* F-terminated α-cristobalite SiO₂(101) (4.9 F/nm²), N atom (in C2H6N; bonded to 2 C, and to Si of the surface) of reacted Zr(NMe2)4 (split into C6H18FN3Zr (with F from the slab, on O and Si) and C2H6N (on Si)), surface concentration Γ = 0.61 nm⁻²: PBEsol ΔSCF on r2SCAN+rVV10 geometries (remark: its lab check passed, but had no case like this; other products may be lower) N 1s BE (vs. E_vac of the adsorbate-free surface, one-point calibration to experiment) 405.22 eV